First-principles data

| Crystal | Space group | System | Functional | Sn isomer shift δ (vs. CaSnO3 or SnO2) [mm/s] | QS(Sn) [mm/s] | Vzz at the Sn nucleus [×10²¹ V/m²] | Quadrupole asymmetry parameter for tin |
|---|---|---|---|---|---|---|---|
| monoclinic MnPd3Sn | C2/c | Mössbauer hyperfine parameters of 119Sn | r²SCAN | 1.42 | -0.23 | 2.63 | 0.48 |
| tetragonal Sc4Ag3Sn | P4/mmm | Mössbauer hyperfine parameters of 119Sn | r²SCAN | 1.82 | 0.11 | -1.33 | 0.00 |
| orthorhombic Na2SnBr5 | Cmcm | Mössbauer hyperfine parameters of 119Sn | r²SCAN+rVV10 | 2.70 | -0.89 | 10.8 | 0.02 |
| orthorhombic Mg2Sn (dimagnesium stannide) | Pnma | Mössbauer hyperfine parameters of 119Sn | r²SCAN | 1.89 | -0.38 | 4.05 | 0.91 |
| tetragonal Zr5Al2Sn | I4/mcm | Mössbauer hyperfine parameters of 119Sn | r²SCAN | 1.62 | -0.07 | 0.84 | 0.19 |
| PrPtSn | P-62m | 119Sn Mössbauer spectrum | r²SCAN | 1.76 | -0.64 | 7.70 | 0.22 |
| cubic Sr3Rh4Sn4 | I-43m | Mössbauer hyperfine parameters of 119Sn | r²SCAN | 1.82 | 1.42 | -17.1 | 0.00 |
| orthorhombic YSnGe | Cmcm | Mössbauer hyperfine parameters of 119Sn | r²SCAN | 2.09 | 1.48 | -17.7 | 0.17 |
| tetragonal SrLa2SnN | P4/mmm | Mössbauer hyperfine parameters of 119Sn | r²SCAN+rVV10 | 1.75 | -0.16 | 1.91 | 0.00 |
| tetragonal Be2SnSiP4 | I-4 | Mössbauer hyperfine parameters of 119Sn | r²SCAN | 1.62 | 0.06 | -0.78 | 0.00 |
| Y10In3Sn3 | P-62m | 119Sn Mössbauer spectrum | r²SCAN | 1.79 | -1.00 | 12.0 | 0.12 |
| LaScSn | P4/nmm | 119Sn Mössbauer spectrum | r²SCAN | 1.76 | -0.12 | 1.39 | 0.00 |